Simulation summary

Compound	Method	Remark	Result
isolated Ti atom adsorbed at the B-type ledge of Mg(0001) (triangular microfacet geometry)	transition-state theory on r2SCAN+rVV10	this method missed its lab check on barriers; the adatom is metastable, as it's lower once it enters or rearranges the surface; the prefactor is assumed, and may be tenfold off; only a scale, as the barrier is under 3 kT	step-down rate per path via exchange with a step-edge atom at 25 °C 2.1e+12 s⁻¹; step-down rate per path via exchange with a step-edge atom at 100 °C 2.2e+12 s⁻¹; step-down rate per path via exchange with a step-edge atom at 250 °C 2.2e+12 s⁻¹; step-down rate per path via exchange with a step-edge atom at 400 °C 2.3e+12 s⁻¹
isolated Ni atom adsorbed at the B-type ledge of Pt(111) (triangular microfacet geometry)	transition-state theory on RPBE with PBEsol's prefactor	the same calculation in r2SCAN+rVV10 missed its lab check on barriers; the prefactor is assumed, and may be tenfold off	step-down rate per path via exchange with a step-edge atom at 25 °C 31 s⁻¹; step-down rate per path via exchange with a step-edge atom at 100 °C 5100 s⁻¹; step-down rate per path via exchange with a step-edge atom at 250 °C 1.7e+06 s⁻¹; step-down rate per path via exchange with a step-edge atom at 400 °C 4.1e+07 s⁻¹
a single Pt adatom at an A step (with a square microfacet) of Cu(111)	transition-state theory on r2SCAN+rVV10	this method missed its lab check on barriers; the adatom is metastable, as it's lower once it enters or rearranges the surface; the prefactor is assumed, and may be tenfold off; only a scale, as the barrier is under 3 kT	step-down rate per path via exchange with a step-edge atom at 250 °C 1.3e+11 s⁻¹; step-down rate per path via exchange with a step-edge atom at 400 °C 2.2e+11 s⁻¹
isolated Co atom adsorbed at the B-type ledge of Ag(111) (triangular microfacet geometry)	transition-state theory on PBEsol with r2SCAN+rVV10's prefactor	the same calculation in r2SCAN+rVV10 missed its lab check on barriers; the prefactor is assumed, and may be tenfold off; only a scale, as the barrier is under 3 kT	step-down rate per path via exchange with a step-edge atom at 100 °C 1.5e+11 s⁻¹; step-down rate per path via exchange with a step-edge atom at 250 °C 3.2e+11 s⁻¹; step-down rate per path via exchange with a step-edge atom at 400 °C 4.8e+11 s⁻¹